{"formula": "a-In-Ga-O (In:Ga = 1:5) containing an H_i defect", "xc": "r²SCAN", "remark": "a learned potential made the glass; the activation energy is too high, to judge by measurements", "standard deviation over samples of the barrier to long-range migration out of the deepest site, charge state +1 [eV]": 0.12}
{"formula": "an O vacancy in amorphous Ga-Zn oxide (Ga:Zn = 5:1)", "xc": "HISS", "remark": "a learned potential made the glass; not checked against measurements", "standard deviation over samples of the barrier to long-range migration out of the deepest site, charge state +2 [eV]": 0.24}